| compound | space group | system | theory | remark | result |
|---|---|---|---|---|---|
| clean α-Al2O3(1-102) surface | - | etch step *OH + *OH → *O + H2O(g) (H2O forming from OH and a neighbouring OH; once the site has reacted with 2 HF), 1.22 nm² cell | RPBE//r²SCAN+rVV10 | not checked against measurements; the initial surface may have a lower form | ΔE_rxn (to separated products) 2.80 eV |
| cubic gold (Au) | Fm-3m, cubic | Au-site Sb impurity at the 60° dislocation (b = 1/2⟨110⟩), Burgers vector 1/2⟨110⟩, line along ⟨110⟩, glide plane (111), one defect per 8.7 Å of line | RPBE on PBEsol geometries | the same calculation in r2SCAN missed its lab check in other metals | Eb to the dislocation, positive if attractive 0.21 eV |
| otherwise H-covered Si(110) | - | reaction SiH2Cl2(g) → SiHCl2* + H* (dissociative adsorption) at two top atoms that face each other across a trough (bare Si and bare Si), 1.25 nm² cell | HSE06-D3(BJ)//r²SCAN+rVV10 | r2SCAN+rVV10 missed its lab check on barriers; a barrierless path may exist | energy barrier measured from the adsorbed state 0.04 eV; relative energy of the transition state (zero = separated reactants) -0.41 eV; reverse barrier 2.13 eV; effective energy barrier (largest climb from any state to any later state on the path) 0.04 eV |
| magnesia (MgO) | - | fluorine dopant on an oxygen site complexed with a boron dopant on a magnesium site, charge +2, Cs symmetry, local vibrational mode: the 2nd highest of 4 | r²SCAN | its lab check passed, but had no case like this | harmonic vibrational frequency 1146 1/cm; harmonic LVM frequency for ¹⁰B instead of ¹¹B at the defect B site 1187 1/cm |
| In3AlAs4 | P-43m | interstitial Pd, an ordered alloy | HSE06 | a lower state may be missing; this method missed its lab check | most positive stable charge 1 e; lowest value of q among the stable charge states 0.00 e |
| rutile germanium oxide | P42/mnm, tetragonal | chromium dopant on a germanium site, charge -1, spin 3/2, about D2h symmetry, nucleus: Ge with 6 O at 1.84 to 1.92 Å, 2.86 Å from the atom with the most spin, mean of 2 alike | DD-PBE0 on HSE06 geometries | the isotropic part lacks core polarization | ⁷³Ge isotropic HF parameter a -6.58 MHz; ⁷³Ge dipolar hyperfine constant T (A∥ = a_iso + 2T) -0.17 MHz |
| an O vacancy with added N near the interface of amorphous HfO2 on amorphous SiO2 | - | 2.7 Å into the amorphous HfO2 from interface 1 | r²SCAN | one site in one model; not checked against measurements | energy required to remove the N atom to a free neutral atom at fixed defect charge +1 4.07 eV; energy required to remove the N atom to a free neutral atom at fixed defect charge 0 6.37 eV; N binding energy with EF at the conduction band edge of a-HfO2 (free-atom reference, positive = bound) 9.31 eV |
| amorphous In-Zn-O with In:Zn = 1:2 | - | 24 In atoms, defect-free, quenched sample 5 | r²SCAN | not checked against measurements; a learned potential made the glass | rms deviation of per-atom initial-state In 1s shifts from their mean 0.32 eV; lowest initial-state In 1s BE shift relative to the site average -0.69 eV; largest positive deviation of the initial-state In 1s core-electron binding energy (CEBE) from its mean over the atoms 0.79 eV |